Calculated properties

triclinic Ca$_{8}$Nb$_{7}$O$_{32}$As (space group P1) | r2SCAN meta-GGA | average volume per atom: 14 Å³/atom
orthorhombic VTiC (space group Pnma) | r2SCAN meta-GGA | average volume per atom: 12 Å³/atom